Simulation summary

wurtzite aluminium nitride, substitutional Ca impurity at the Al site neighboring a N monovacancy, charge +2, atom: Ca with 4 N at 2.21 to 2.86 Å, part of the defect
functional: PBEsol ΔSCF on r2SCAN geometries
remark: such values missed their lab check, which had only other elements
Ca 2p core-level binding energy shift relative to substitutional Ca on the Al site in charge state -1: 2.70 eV